Within r2SCAN+rVV10//rev-vdW-DF2, the SiH₃CH₃* → CH₃* + SiH₃* step on Si-terminated tetragonal-phase WSi₂(112) at an W pre-coverage of 18.5 nm⁻² (cell cross-section 1.24 nm^2) (remark: the same calculation in rev-vdW-DF2 missed its lab check on clean surfaces' barriers; an adsorbed state may be short-lived; the layer is metastable; only an estimate, as no saddle converged; further bonds break past the saddle; the top lies below the separated reactants or products) is found to have an Ea,rev (from separately adsorbed products) of 1.10 eV. H loss from SiH₂Cl₂* to give SiHCl₂* and H* on the Si-terminated (10-12) facet of NbSi₂ already carrying 6.5 Br adatoms per nm² (cell cross-section 1.53 nm^2) was studied in RPBE//rev-vdW-DF2 (remark: the surface itself rearranges; the layer rearranges into a higher form than its reference, and a lower one may exist), where its Ea,rev (from separately adsorbed products) equals 0.77 eV and its saddle-point energy with respect to the gaseous reactant equals 2.18 eV. the elementary step TaCl* → Ta* + Cl* on the Si-terminated TaSi₂(10-12) surface bearing 15.7 pre-adsorbed Si per nm² (cell cross-section 1.53 nm^2) was studied in r2SCAN+rVV10//rev-vdW-DF2 (remark: the same calculation in rev-vdW-DF2 missed its lab check on clean surfaces' barriers; the surface itself rearranges; the layer rearranges into a lower form than its reference; an adsorbed state may be short-lived; the layer has a lower arrangement that the search missed; the layer rearranges into a higher form than its reference, and a lower one may exist; the layer is metastable; only an estimate, as no saddle converged), where its Ea,rev (from separately adsorbed products) equals 0.25 eV. Si₂H₆* dissociation to 2 SiH₃* on CoSi(100) (mixed Co/Si termination) with a CH₂CHCH₂ coverage of 3.4 nm⁻² (cell cross-section 1.17 nm^2) was studied in RPBE//rev-vdW-DF2 (remark: the layer rearranges into a higher form than its reference, and a lower one may exist; only an estimate, as no saddle converged), where its Ea,rev (from separately adsorbed products) equals 1.01 eV, its saddle-point energy with respect to the gaseous reactant equals 1.19 eV and its ΔΔE_TS (covered − clean, each vs. gas phase) equals 1.90 eV.